Simulation summary

Crystal & System & Functional & Remark & Elastic tensor component C44 [GPa] & Elastic tensor component C55 [GPa] & Elastic tensor component C66 [GPa] \\
\hline
HfO2:(Mg,W) in the polar Pca2₁ phase, on 3.12% and 3.12% of cation sites respectively & fully relaxed (zero stress), one Hf30MgWO64 SQS realization, single ferroelectric domain, Voigt axes 1 ∥ long lattice vector and 3 ∥ P counted from fluorite & HSE & not checked against measurements & 94 & 83 & 126 \\